Calculated properties

Crystal & Symmetry & Theory & Average volume per atom [A^3/atom] \\
\hline
Ta2SnS4Se2 & P3m1 & BEEF-vdW & 23 \\